First-principles data

rock-salt magnesium oxide, substitutional Sn impurity at the Mg site (Sn(Mg)), charge +1, spin 1/2, about Oh symmetry
functional: r2SCAN on HSE06 geometries
remark: this charge is never the stable one
net spin on all the Mg atoms: 0.07 electrons
net spin on all the O atoms: 0.60 electrons
net spin on all the Sn atoms: 0.33 electrons